Calculated properties

Q: What does PBEsol+SOC give for orthorhombic Sn2Y in Cmcm?
A: The RMS Fermi speed is 0.72 ×10⁶ m/s, the ω_log is 12 meV, the Allen–Dynes root-mean-square phonon frequency ω2 is 14 meV, the EPC constant λ × second moment of the phonon energy ⟨ω²⟩ is 76 meV², the phonon energy at 50% of the integrated e-ph coupling strength λ is 12 meV and the ħω_max is 24 meV.

Q: What does r2SCAN give for rhombohedral iridium(III) fluoride in R-3c (remark: without LO-TO splitting)?
A: The highest phonon wavenumber at q = 0 (without LO–TO splitting) is 585 cm⁻¹.

Task: estimate the r2SCAN result for orthorhombic CoErSi2 in Cmcm.
Answer: ħω_max 55 meV

Task: estimate the r2SCAN result for monoclinic BCuS2 in P21.
Answer: RI for light linearly polarised in the direction θ = 87° (from z), φ = 0° (from x) 2.771, nb 2.797 and refractive index nc (E ∥ c) 3.014

Q: What does r2SCAN give for HgCrO4 in Cmcm (at 300 K)?
A: The lattice contribution to the thermal conductivity parallel to a is 2.0 W/m·K, the lattice thermal conductivity along the b axis is 1.1 W/m·K and the lattice thermal conductivity along [001] is 1.3 W/m·K.

Q: What does r2SCAN give for trigonal BaO6TeTi in P-31c (600 K)?
A: The cubic force at classical thermal amplitudes (% of harmonic) is 20, the percentage of the inverse lifetime of heat-carrying phonons due to four-phonon collisions is 11 and the wave-like tunneling share of κL in percent is 16.

Task: estimate the r2SCAN result for pyrochlore lutetium digermanate.
Answer: Fröhlich α (electrons) 1.60, binding energy of the electron polaron 110 meV, m*_pol (electron) 0.45 m0 and average longitudinal optical (LO) phonon energy 67 meV

Q: What does r2SCAN+rVV10 give for BaCuScTe2Se in Cmcm (at 600 K)?
A: The frequency ω at which the normalized cumulative κL of 100 nm grains reaches 50% is 44 cm⁻¹ and the frequency ω at which the normalized cumulative κL of 100 nm grains reaches 90% is 126 cm⁻¹.